{"formula": "rubidium cadmium tin bromide RbCdSnBr6", "sg": "P-31c", "xc": "r2SCAN+rVV10", "EFG V_zz (Rb) [×10²¹ V/m²]": -1.43, "asymmetry parameter of the electric field gradient at Rb": 0.02, "size of the Rb NMR quadrupolar coupling C_Q [MHz]": 4.61, "highest pure quadrupole resonance frequency of rubidium [MHz]": 2.31, "EFG V_zz (Cd) [×10²¹ V/m²]": -0.21, "asymmetry parameter of the electric field gradient at Cd": 0.03}
{"formula": "thallium actinium titanium sulfide TlAcTiS4", "sg": "P2_1/m", "xc": "r2SCAN+rVV10", "EFG V_zz (Tl) [×10²¹ V/m²]": 3.11, "asymmetry parameter of the electric field gradient at Tl": 0.36, "EFG V_zz (Ac) [×10²¹ V/m²]": 17.9, "asymmetry parameter of the electric field gradient at Ac": 0.51, "EFG V_zz (Ti) [×10²¹ V/m²]": -3.50, "asymmetry parameter of the electric field gradient at Ti": 0.04}
{"formula": "intermetallic La3Mg2Ga", "sg": "Cmmm", "xc": "DFT-r2SCAN", "EFG V_zz (Mg) [×10²¹ V/m²]": -0.11, "asymmetry parameter of the electric field gradient at Mg": 0.96, "size of the Mg NMR quadrupolar coupling C_Q [MHz]": 0.548, "highest pure quadrupole resonance frequency of magnesium [MHz]": 0.146, "EFG V_zz (Ga) [×10²¹ V/m²]": 1.29, "asymmetry parameter of the electric field gradient at Ga": 0.62}
{"formula": "gadolinium scandium gallium oxide Gd2Sc2Ga2O", "sg": "I4/mmm", "xc": "DFT-r2SCAN", "EFG V_zz (O) [×10²¹ V/m²]": 2.54, "asymmetry parameter of the electric field gradient at O": 0.00, "size of the O NMR quadrupolar coupling C_Q [MHz]": 1.57, "highest pure quadrupole resonance frequency of oxygen [MHz]": 0.472}
{"formula": "intermetallic Ti2Zn5Sn", "sg": "Pbam", "xc": "DFT-r2SCAN", "EFG V_zz (Ti) [×10²¹ V/m²]": -0.08, "asymmetry parameter of the electric field gradient at Ti": 0.21, "size of the Ti NMR quadrupolar coupling C_Q [MHz]": 0.504, "highest pure quadrupole resonance frequency of titanium [MHz]": 0.108, "EFG V_zz (Sn) [×10²¹ V/m²]": 20.5, "asymmetry parameter of the electric field gradient at Sn": 0.12}
{"formula": "ErRh3B2", "sg": "P6/mmm", "xc": "DFT-r2SCAN", "EFG V_zz (Rh) [×10²¹ V/m²]": 7.10, "asymmetry parameter of the electric field gradient at Rh": 0.78, "EFG V_zz (B) [×10²¹ V/m²]": -0.47, "asymmetry parameter of the electric field gradient at B": 0.00, "size of the B NMR quadrupolar coupling C_Q [MHz]": 0.461, "highest pure quadrupole resonance frequency of boron [MHz]": 0.231}
{"formula": "MoGa4", "sg": "Im-3m", "xc": "DFT-r2SCAN", "EFG V_zz (Mo) [×10²¹ V/m²]": 0.00, "EFG V_zz (Ga) [×10²¹ V/m²]": -21.3, "asymmetry parameter of the electric field gradient at Ga": 0.00, "size of the Ga NMR quadrupolar coupling C_Q [MHz]": 87.9, "highest pure quadrupole resonance frequency of gallium [MHz]": 44.0}
{"formula": "rubidium cerium silver selenide Rb2CeAg2Se4", "sg": "C2/m", "xc": "r2SCAN+rVV10", "EFG V_zz (Rb) [×10²¹ V/m²]": -2.10, "asymmetry parameter of the electric field gradient at Rb": 0.04, "size of the Rb NMR quadrupolar coupling C_Q [MHz]": 6.79, "highest pure quadrupole resonance frequency of rubidium [MHz]": 3.40, "EFG V_zz (Ag) [×10²¹ V/m²]": -1.16, "asymmetry parameter of the electric field gradient at Ag": 0.43}
{"formula": "C4H9N4Sb", "sg": "P-1", "xc": "r2SCAN+rVV10", "EFG V_zz (Sb) [×10²¹ V/m²]": -44.7, "asymmetry parameter of the electric field gradient at Sb": 0.28, "size of the Sb NMR quadrupolar coupling C_Q [MHz]": 587, "highest pure quadrupole resonance frequency of antimony [MHz]": 173}
{"formula": "Hf2FeRh", "sg": "P4/mmm", "xc": "DFT-r2SCAN", "EFG V_zz (Hf) [×10²¹ V/m²]": 1.21, "asymmetry parameter of the electric field gradient at Hf": 0.53, "size of the Hf NMR quadrupolar coupling C_Q [MHz]": 98.7, "highest pure quadrupole resonance frequency of hafnium [MHz]": 20.5, "EFG V_zz (Fe) [×10²¹ V/m²]": -1.08, "asymmetry parameter of the electric field gradient at Fe": 0.00}
{"formula": "intermetallic Ti2Pd3Ag", "sg": "P4mm", "xc": "DFT-r2SCAN", "EFG V_zz (Ag) [×10²¹ V/m²]": -5.25, "asymmetry parameter of the electric field gradient at Ag": 0.00}
{"formula": "intermetallic MgV4Ir5", "sg": "P4/mmm", "xc": "DFT-r2SCAN", "EFG V_zz (Mg) [×10²¹ V/m²]": -0.17, "asymmetry parameter of the electric field gradient at Mg": 0.00, "size of the Mg NMR quadrupolar coupling C_Q [MHz]": 0.841, "highest pure quadrupole resonance frequency of magnesium [MHz]": 0.252}